First-principles data

We ran MACE-MPA-0 (machine-learned potential) on Ti2Pt2Pd(100) [P4/mbm] (7.3 Å thick film) and found that its surface energy σ is 2.01 J m-2.

When Ge4Sn [C2/m] is calculated with DFT (PBEsol), the average DOS within approximately ±0.4 eV of the Fermi level is 0.065 states/eV per atom.

We ran r2SCAN meta-GGA on KNi2Sb2P2 [Immm] and found that its unit-cell parameter a is 6.297 angstrom, its cell parameter along the b axis is 6.876 angstrom and its lattice parameter c is 7.218 angstrom.

When the (100) surface of Na2MgSnSe4 [I-4] (17.2 Å film) is calculated with DFT (PBEsol), the E_vac − E_CBM is 4.23 eV.